Simulation summary

- BaCu3Ni4(P2O7)4 (P2): r2SCAN+U density 4.26 g/cm^3, E_hull (compound itself excluded from the hull) 59 meV per atom